Computed values

crystal, space group, case, theory, remark, substitution energy [eV]
Hf2GeSiO8, No. 35, "vanadium atom occupying a Si lattice site, 1 of 4 replaced", HSE, -, -0.14
L12 Pt3Sn, Pm-3m, "Ga substituting for Sn, 1 in 8", r²SCAN+rVV10, -, -0.26
hashemite (BaCrO4), -, "vanadium atom occupying a Cr lattice site, 1 of 8 replaced", GGA-PBEsol, -, 0.61
TiRhCuSn, No. 216, "Zr atom occupying a Ti lattice site (ZrTi), 1 of 8 replaced", LDA, doubtful: it includes the strain energy of another functional's geometry, -0.27
BaSi2, P4332, "Tl substituting for Si, 1 in 32", WC, doubtful: it includes the strain energy of another functional's geometry, 0.75
HfRhAl, Pnma, "In substituting for Al, 1 in 8", r²SCAN, -, 0.99
Ga7P3As3Sb, No. 160, "Sn atom occupying a Ga lattice site (SnGa) (site 5 of 7), 1 of 21 replaced", GGA-PBEsol, doubtful: it relaxed to a cell whose proportions differ from the given one's by over 8%, 1.29
tetragonal InTe, -, "P atom occupying a Te lattice site (PTe), 1 of 16 replaced", GGA-PBEsol, doubtful: it includes the strain energy of another functional's geometry, 0.92
LaZrN2, R-3m, "Pb substituting for Zr, 1 in 7", BEEF-vdW, -, 5.55
Mg3Zn4Se7, R3m, "S substituting for Se (site 7 of 7), 1 in 21", HSE, -, -0.35
PdCr2Te4, No. 141, "Ni atom occupying a Cr lattice site (NiCr), 1 of 8 replaced", BLYP, doubtful: it includes the strain energy of another functional's geometry, 0.57
CaC2-type YC2, -, "N atom occupying a C lattice site (NC), 1 of 16 replaced", SevenNet-0 (machine-learned potential), -, -1.17
In4NPAs2, Pmm2, "Si substituting for P, 1 in 4", LDA, doubtful: it includes the strain energy of another functional's geometry, 1.50
rocksalt PbSe, -, "Ni atom occupying a Pb lattice site (NiPb), 1 of 16 replaced", HSE, -, 0.80
BaCu2O2, I41/amd, "Hg substituting for Cu, 1 in 12", r²SCAN+rVV10, doubtful: it includes the strain energy of another functional's geometry, 1.32
HKO, P2_1/c, "Rb at the K position, 1 out of 24", LDA, doubtful: it includes the strain energy of another functional's geometry, 0.11
ZrAu2Al, No. 225, "Hf atom occupying a Zr lattice site (HfZr), 1 of 8 replaced", LDA, doubtful: it includes the strain energy of another functional's geometry, 0.12
ZnIn2, No. 225, "Cd atom occupying an In lattice site (CdIn), 1 of 16 replaced", r²SCAN, -, 0.04
orthorhombic AgCNS, -, "Fe atom occupying an Ag lattice site (FeAg), 1 of 8 replaced", AM05, doubtful: it includes the strain energy of another functional's geometry, 0.93
cubic Lu2Ge2O7, -, "Ga atom occupying a Ge lattice site (GaGe), 1 of 8 replaced", PET-OMat-S (machine-learned potential), -, 0.96
In8N3As5, No. 25, "Si atom occupying an As lattice site (SiAs) (site 1 of 3), 1 of 10 replaced", vdW-DF2, doubtful: it includes the strain energy of another functional's geometry, 1.22
InBiO4, No. 13, "Ga atom occupying an In lattice site (GaIn), 1 of 4 replaced", HSE, doubtful: it includes the strain energy of another functional's geometry, -0.19
La2NiGa8, Cmmm, "Al substituting for Ga (site 2 of 3), 1 in 24", GGA-PBEsol, -, 0.25
Ga5AlAs2Sb4, No. 25, "Bi atom occupying a Sb lattice site (BiSb) (site 4 of 4), 1 of 8 replaced", r²SCAN, -, 0.57
AlB2P3, No. 186, "Ga atom occupying a B lattice site (GaB) (site 2 of 2), 1 of 16 replaced", rev-vdW-DF2, doubtful: it includes the strain energy of another functional's geometry, 0.42
ScRh2CoB, No. 123, "Mn atom occupying a Rh lattice site (MnRh), 1 of 12 replaced", GGA-PBEsol, -, 1.12
Pt2Ag3, No. 166, "Zn atom occupying an Ag lattice site (ZnAg) (next to 6 Ag and 6 Pt), 1 of 21 replaced", GGA-PBEsol, -, -0.77
NiO2, -, "F atom occupying an O lattice site (FO) in a sheet, 1 of 24 replaced", GGA-PBEsol, -, -0.59
ordered Cu2Te0.5Se2.5, No. 59, "P atom occupying a Se lattice site (PSe) (next to 4 Cu), 1 of 20 replaced", HSE, doubtful: it includes the strain energy of another functional's geometry, 0.88
Ag7Cu2In3, Pm, "Cd substituting for In (12-fold site), 1 in 9", LDA, doubtful: it includes the strain energy of another functional's geometry, -0.02
monoclinic Ga2S3, Cc, "Te substituting for Ga (site 1 of 2), 1 in 24", MACE-MPA-0+D3(BJ) (machine-learned potential), -, 2.80
KEuPdO3, No. 12, "Hf atom occupying a Eu lattice site (HfEu), 1 of 6 replaced", r²SCAN, -, -2.01